Neutral antisite Al on the Pt sublattice in Mo6PtAl [P-4m2] (32-atom cell) was studied in HSEsol, where its electronic density of states near the Fermi level (within about 0.4 eV) equals 0.521 states/eV per atom.
Within rev-vdW-DF2, a neutral Sc interstitial in ScPd5S [P4/mmm] (28-atom cell) is found to have an electronic density of states near the Fermi level (within about 0.4 eV) of 0.401 states/eV per atom.
Within r2SCAN, a neutral missing Zn atom (site 1 of 3) in SrMg2Zn9 [C2/m] (36-atom cell) is found to have an electronic density of states near the Fermi level (within about 0.4 eV) of 0.254 states/eV per atom.
Within PBEsol, fluorite-type PtSn2 is found to have an electronic density of states near the Fermi level (within about 0.4 eV) of 0.364 states/eV per atom.
Within r2SCAN+rVV10, Ca3Pd4Al4 [I-42m] is found to have an electronic density of states near the Fermi level (within about 0.4 eV) of 0.455 states/eV per atom.
A neutral O interstitial in MnPt7 [I4/mmm] (32-atom cell) was studied in PBEsol, where its electronic density of states near the Fermi level (within about 0.4 eV) equals 1.041 states/eV per atom, its spin polarization near the Fermi level equals 0.88 % and its maximum local spin moment equals 3.810 Bohr magnetons.
A Sb substitutional on Sn (next to 4 Ge) in Sn2Ge9Si [Cm] (1 in 4) was studied in PBEsol (remark: doubtful: it relaxed to a cell whose proportions differ from the given one's by over 8%), where its electronic density of states near the Fermi level (within about 0.4 eV) equals 0.198 states/eV per atom.
Within PBEsol, a Ti substitutional on Zr (next to 2 Ni and 10 Si) in Zr2NiSi3 [Fmmm] (1 in 8) is found to have an electronic density of states near the Fermi level (within about 0.4 eV) of 0.310 states/eV per atom.
Within HISS+SOC, Sn2GeTe2Se2 [C2/m] is found to have an electronic density of states near the Fermi level (within about 0.4 eV) of 0.300 states/eV per atom and a mixing energy relative to Sn2GeTe4 and Sn2GeSe4 in the C2/m structure of 23.31 meV atom⁻¹.
Within HSE06, ZrCoSiGe [R3m] is found to have an electronic density of states near the Fermi level (within about 0.4 eV) of 0.405 states/eV per atom.
A Sn substitutional on Ga (site 3 of 3) in Y4ZnGa3 [Pmm2] (1 in 12) was studied in vdW-DF2, where its electronic density of states near the Fermi level (within about 0.4 eV) equals 0.981 states/eV per atom.
An In substitutional on Sn (4-fold site) in LaAg2Sn2 [P4/nmm] (12.5% In) was studied in r2SCAN, where its electronic density of states near the Fermi level (within about 0.4 eV) equals 0.387 states/eV per atom.
An Au substitutional on Ag (13-fold site) in Ag4CuIn [P4/mmm] (1 in 16) was studied in HSE03, where its electronic density of states near the Fermi level (within about 0.4 eV) equals 0.261 states/eV per atom.
Y10Ga3As3 [P-62m] was studied in optB88-vdW, where its electronic density of states near the Fermi level (within about 0.4 eV) equals 0.762 states/eV per atom.
trichromium silicide [Pm-3n] was studied in r2SCAN, where its electronic density of states near the Fermi level (within about 0.4 eV) equals 0.648 states/eV per atom.
A neutral missing Pt atom (next to 4 Pt and 8 Zn) in Pt3AuZn2 [P4/mmm] (24-atom cell) was studied in r2SCAN+rVV10, where its electronic density of states near the Fermi level (within about 0.4 eV) equals 0.311 states/eV per atom.
Within HSE06, Ta9Re2Si16 [P1] (close pair) is found to have an electronic density of states near the Fermi level (within about 0.4 eV) of 0.272 states/eV per atom.
Within HSE06, a Hg substitutional on Al (4-fold site) in RuPtAl4 [R-3m] (1 in 16) is found to have an electronic density of states near the Fermi level (within about 0.4 eV) of 0.365 states/eV per atom.
A N substitutional on O in WTlOBr4 [P-1] (1 in 4) was studied in r2SCAN+rVV10, where its electronic density of states near the Fermi level (within about 0.4 eV) equals 0.527 states/eV per atom.
Cr2Pd5Pt [I4/mmm] was studied in LDA (remark: not the ground state), where its electronic density of states near the Fermi level (within about 0.4 eV) equals 1.138 states/eV per atom, its spin polarization near the Fermi level equals 58.60 %, its VRH shear modulus G equals 100.5 GPa, its E_VRH equals 263.7 GPa, its maximum local spin moment equals 2.508 Bohr magnetons and its magnetocrystalline anisotropy energy (positive for an easy axis) equals 0.250 meV atom⁻¹.
Within MS-PBEl, neutral antisite Cr on the Rh sublattice (next to 4 Cr and 8 Rh) in Cr2Rh3 [I4/mmm] (25-atom cell) (remark: doubtful: the run may have ended in a false, metastable or unconverged electronic or spin state) is found to have an electronic density of states near the Fermi level (within about 0.4 eV) of 0.928 states/eV per atom, a spin polarization near the Fermi level of 17.33 %, a total spin magnetic moment of the cell of 12.88 Bohr magnetons and a maximum local spin moment of 2.359 Bohr magnetons.
Neutral antisite Au on the Zn sublattice in PdAu2Zn2 [R-3m] (35-atom cell) was studied in HSE06, where its electronic density of states near the Fermi level (within about 0.4 eV) equals 0.195 states/eV per atom.
Within optB88-vdW, Zr4InTe8 [R-3m] is found to have an electronic density of states near the Fermi level (within about 0.4 eV) of 0.436 states/eV per atom.
Within r2SCAN, NbGe2 [P3212] is found to have an electronic density of states near the Fermi level (within about 0.4 eV) of 0.333 states/eV per atom.
V5Ga2Si [I4/mcm] was studied in PBEsol+SOC, where its electronic density of states near the Fermi level (within about 0.4 eV) equals 0.631 states/eV per atom.
Within SG4, a neutral B vacancy in LaOs2B2 [Fddd] (30-atom cell) is found to have an electronic density of states near the Fermi level (within about 0.4 eV) of 0.505 states/eV per atom.
Within PBEsol, a Cu substitutional on Rh (site 3 of 3) in Ru5Rh3Pt2 [P3m1] (8.33% Cu) is found to have an electronic density of states near the Fermi level (within about 0.4 eV) of 1.137 states/eV per atom.
A Si substitutional on Bi in LaPd6Bi [P4/mmm] (1 in 4) was studied in optPBE-vdW, where its electronic density of states near the Fermi level (within about 0.4 eV) equals 0.380 states/eV per atom.
Ca2RuNiGe2 [P-4m2] was studied in HSE06, where its electronic density of states near the Fermi level (within about 0.4 eV) equals 0.414 states/eV per atom.
A neutral Si vacancy in ThSi2 [P6/mmm] (24-atom cell) was studied in PBEsol, where its electronic density of states near the Fermi level (within about 0.4 eV) equals 0.608 states/eV per atom.
An Y substitutional on La in La2AuZnSi2 [P-6m2] (1 in 8) was studied in SOGGA, where its electronic density of states near the Fermi level (within about 0.4 eV) equals 0.662 states/eV per atom.
An As substitutional on Si in ordered Ge0.75Si0.25 [R-3] (1 in 16) was studied in GFN1-xTB (tight binding), where its electronic density of states near the Fermi level (within about 0.4 eV) equals 0.243 states/eV per atom.